Calculated properties

Bi₂Si₃O₉ in No. 176, K_Bi defect, 1 in every 4 substituted by GGA-PBEsol -> a-axis length 6.777 angstrom, unit-cell parameter c 9.882 angstrom, avg. dopant–NN distance (3 neighbors) 2.663 angstrom, change in average atomic volume 2.197 %
TiPtPdAu(100) surface in No. 119, film thickness 7.9 Å by EAM (force field) -> specific surface energy 1.47 J/m²
Sc₇InN₈ in No. 47, Si_N defect (site 2 of 5), 1 in every 16 substituted by GGA-PBEsol (remark: doubtful) -> total spin moment ms of the cell 0.376 μB, largest atomic spin magnetic moment 0.097 μB
In₃AlAs₄ in No. 166, Al_As⁰ defect (next to 6 In), calculated in a cell of 32 atoms by optB88-vdW -> near-Fermi-level density of states (DOS, window half-width ≈ 0.4 eV) 0.436 states/eV per atom
SrSiO3 in Pm-3m, Er substituting for Sr, 25% Er by r2SCAN meta-GGA (remark: doubtful) -> total spin moment ms of the cell 2.417 μB, largest atomic spin magnetic moment 2.413 μB
Zr₅AlSb₃ in No. 193, Zr_Al⁰ defect, calculated in a cell of 36 atoms by r2SCAN-L -> near-Fermi-level density of states (DOS, window half-width ≈ 0.4 eV) 0.558 states/eV per atom
rocksalt neptunium monosulfide(001) surface, film thickness 8.1 Å by r2SCAN meta-GGA -> near-Fermi-level density of states (DOS, window half-width ≈ 0.2 eV) 0.763 states/eV per atom, spin polarisation in the vicinity of the Fermi level 53.01 %, largest atomic spin magnetic moment 3.957 μB
HfPdCu in No. 107 by HISS -> calculated band gap 0.00 eV